Zn2Ca2SrSi2 (space group R-3m)
functional: HSE12s
calculated bandgap energy: 0.0 eV

ICl (space group Cm)
functional: HSE06+D3
lattice constant a: 8.974 Å
b-axis lattice constant: 7.557 Å
unit cell dimension c: 6.135 Å

Sc2ZrPd (space group P4/mmm), neutral Pd-on-Zr antisite, 32-atom cell
functional: DFT-r2SCAN
average outward displacement of the defect's nearest neighbors: -0.042 Å
largest host-atom relaxation distance: 0.154 Å

ReMo2S5Te (space group Cm), Sb_Te defect, site fraction 1/4
functional: rev-vdW-DF2
remark: doubtful: it includes the strain energy of another functional's geometry
substitution energy E_sub: -0.2 eV

WTi2Hf3 (space group Cmmm)
functional: PET-MAD-S 1.6 (machine-learned potential)
bulk modulus B: 106 GPa

Ga4In4SSe7 (space group Cm), Sn_Ga defect (site 1 of 4), site fraction 1/8
functional: r2SCAN+D3(BJ)
lattice constant a: 33.62 Å
b-axis lattice constant: 3.884 Å
unit cell dimension c: 6.795 Å
average of the 4 shortest interatomic distances from the doping site: 2.737 Å
relative change in mean atomic volume: 1.682 %

Ba4Bi2O (space group I4mm), (100) surface, 5.2 Å film
functional: HISS
ionisation energy: 2.5 eV

GaPd2MgSr(100) slab (space group I-4m2), 6.3 Å thick
functional: r2SCAN+SOC
near-Fermi-level density of states (DOS, window half-width ≈ 0.2 eV): 0.484 states/eV per atom

AlCoIr2 (space group P3m1)
functional: DFT-PBEsol
lattice constant a: 2.710 Å
unit cell dimension c: 8.232 Å
crystallographic density D_x: 14.91 g/cm^3
average nearest-neighbor distance ⟨d_NN⟩: 2.514 Å
minimum atomic pair distance r_min: 2.459 Å

PtHgCl6 (space group C2/m), freestanding sheet, 1-layer slab
functional: SCAN+rVV10
cleavage energy: 0.2 J/m²

Cu2ZnGeTe4 (space group I-4), Al substituting for Ge, 1 in 5
functional: DFT-HSE06
remark: doubtful
calculated maximum gap around the Fermi energy: 0.629 eV
calculated ε(lowest unoccupied) − ε(highest occupied): 0.000 eV

In3GaAlSb5 (space group Imm2)
functional: DFT-PBEsol
cell volume per atom: 32 Å3/atom

LaNiAgSi2 (space group P4/nmm), neutral La vacancy, 30-atom cell
functional: DFT-r2SCAN
average outward displacement of the defect's nearest neighbors: -0.051 Å
largest host-atom relaxation distance: 0.178 Å

Y2RbCsSe4(11-20) slab (space group P-6m2), 4.2 Å thick
functional: DFT-r2SCAN
ionisation energy: 5.2 eV

NiRb2F4 (space group I4/mmm), Cu_Ni defect, site fraction 1/4
functional: DFT-r2SCAN
lattice constant a: 4.111 Å
unit cell dimension c: 13.58 Å
average of the 6 shortest interatomic distances from the doping site: 2.040 Å
relative change in mean atomic volume: 0.895 %

Cr4TaTi (space group F-43m), Hf_Ti defect, site fraction 1/4
functional: AM05
remark: doubtful: it includes the strain energy of another functional's geometry
substitution energy E_sub: 0.1 eV

NpAsS(100) slab (space group P4/nmm), 5.7 Å thick
functional: PET-OMat-S (machine-learned potential)
surface energy per unit area: 1.1 J/m²

PtCaP(110) slab (space group Pmc2_1), 3.8 Å thick
functional: rev-vdW-DF2
remark: doubtful: it includes the strain energy of another functional's geometry
surface energy per unit area: 1.2 J/m²

full-Heusler Co2MnGe, Cu_Mn defect, site fraction 1/8
functional: DFT-r2SCAN
remark: doubtful: the average over energy may be far from the value at the Fermi level itself, and can even change the other way
spin polarization P close to the Fermi level: 24.44 %

Ta9Zn2Pd25 (space group Cm), close pair
functional: DFT-r2SCAN
shortest Zn···Zn pair distance d_min: 2.811 Å

CdPb4S5 (space group I4)
functional: DFT-r2SCAN
conduction-band effective mass: 0.23 m_e

InPd2Ti2Sb (space group Fdd2), Ti_Pd^0 defect, relative to the pure elements, supercell of 24 atoms
functional: r2SCAN+D3(BJ)-ATM
remark: doubtful: it includes the strain energy of another functional's geometry
energy of formation: 2.9 eV

Ca5H5BrCl9 (space group P1), middle impurity pair
functional: HISS+SOC
calculated maximum gap around the Fermi energy: 7.633 eV
calculated ε(lowest unoccupied) − ε(highest occupied): 7.633 eV

Pt2TiS2Se4 (space group P-3m1), Ti_Pt^0 defect, relative to the pure elements, supercell of 36 atoms
functional: HSE06+D3(BJ)
remark: doubtful: it includes the strain energy of another functional's geometry
energy of formation: -1.8 eV